Computed values

formula	space group	case	functional	remark	result
(10-11)-oriented rhombohedral V-Fe compound V6Fe7 surface	R-3m	11.8 Å thin film	DFT (PBEsol)	doubtful	workfunction 4.3 eV
Mg3Zn5Se4Te4	Pm	neutral Te vacancy (site 1 of 4), 32-atom cell	DFT (PBEsol)	-	calculated maximum bandgap in the neighbourhood of the Fermi energy 1.183 eV; calculated ε(lowest unoccupied) − ε(highest occupied) 1.183 eV